Formula & Symmetry & Case & Method & Remark & Result \\
\hline
BaPtSn2Si & I4mm & - & HISS & - & calculated band gap E$_g$ 0.00 eV \\
MgPd$_2$Ga & P4/mmm, #123 & - & SevenNet-0 (machine-learned potential) & - & Hill-averaged shear modulus G$_H$ 24.11 GPa; aggregate Young's modulus Y (VRH) 67.93 GPa; C11 138.8 GPa; C12 115.9 GPa; C13 118.0 GPa; C33 137.0 GPa \\
Au$_5$Ag & Cmmm, #65 & uniaxial strain ∥ [010]: +0.5% & r²SCAN & - & distance from Ag to its farthest first-shell neighbor 2.926 Å; average transverse strain -0.213 % \\
Sc$_3$As$_2$ & R$\bar{3}$m, #166 & - & SCAN & - & DOS near E$_F$ (about ±0.2 eV) 0.802 states/eV per atom \\
Nb3AlC2 & P63/mmc & - & LDA & - & DOS near E$_F$ (about ±0.4 eV) 0.285 states/eV per atom \\
Ba$_2$SrMgS$_4$ & P2/m, #10 & - & r²SCAN & - & mass per unit volume 3.863 g/cm³; average nearest-neighbour interatomic distance 2.933 Å; unit-cell parameter a 7.385 Å; lattice constant b 4.278 Å; cell length c 7.425 Å; interaxial angle β in the conventional cell 109.3 degrees \\
Er$_2$BiTe & R$\bar{3}$m, #166 & - & MS-PBEl & - & DOS near E$_F$ (about ±0.2 eV) 2.906 states/eV per atom; mean Fermi speed 0.568 10⁵ m/s; spin polarisation in the vicinity of the Fermi level -94.82 %; largest atomic spin magnetic moment 2.548 μB \\
Ca$_2$MgAu & Cmmm, #65 & - & AM05 & - & DOS near E$_F$ (about ±0.4 eV) 0.712 states/eV per atom \\
L12 Ni3Co & Pm-3m & - & HISS & - & calculated band gap E$_g$ 0.00 eV \\
AuAl$_4$Si & P4/mmm, #123 & - & r²SCAN & - & lowest zone-centre optic mode frequency (negative when imaginary) 130.8 1/cm \\
Gd$_3$ScC & Pm$\bar{3}$m, #221 & with the lattice vectors of Gd$_3$ScO & GGA-PBEsol & doubtful & magnetic moment per atom 4.45 μB/atom \\
TiSeTe & P6$_3$mc, #186 & - & r²SCAN+D3(BJ) & - & DOS near E$_F$ (about ±0.2 eV) 0.390 states/eV per atom \\
W$_2$IrCo & P4/mmm, #123 & - & PET-OMat-S (machine-learned potential) & - & V/N 14.2 Å³/atom \\
MoWSe2Te2 & P-6m2 & - & HSE & - & average electron effective mass 0.42 m0 \\
ZnGa2Te4 & P-42m & on the lattice of ZnAl2Te4 & r²SCAN & - & average nearest-neighbour interatomic distance 2.654 Å; average nearest-neighbor distance at the 4-coordinate Ga site 2.653 Å \\
CsRb$_2$LaI$_6$ & R3, #146 & - & DD-RSH-CAM & - & calculated min. direct gap 6.412 eV \\